Computed values

Ta(CO)4 on Al-terminated Al3Ta(110)
functional: rev-vdW-DF2
shortest Ta–Al bond length between adsorbate and surface: 2.66 Å
nearest-neighbour distance from adsorbate Ta to surface Ta: 3.38 Å
shortest C–Ta bond length between adsorbate and surface: 2.16 Å
shortest C–Al bond length between adsorbate and surface: 2.21 Å
shortest O–Al bond length between adsorbate and surface: 1.86 Å
maximum Ta-C bond length within the adsorbate: 2.36 Å